Calculated properties

## Ge5S4Se (space group I4/mmm)
SevenNet-0 (machine-learned potential) results
remark: doubtful: it relaxed to a cell whose proportions differ from the given one's by over 8%
energy of formation: -0.18 eV per atom

## VTaO4 (vanadium tantalum oxide) (space group Cmc2_1)
DFT (PBEsol) results
energy of formation: -2.49 eV per atom

## GaAlNP (space group Pmm2)
PBE+D3(BJ) results
remark: doubtful: it includes the strain energy of another functional's geometry
energy of formation: -0.52 eV per atom

## Rb2P3 (rubidium phosphide) (space group Fmmm)
DFT (r2SCAN) results
energy of formation: -0.57 eV per atom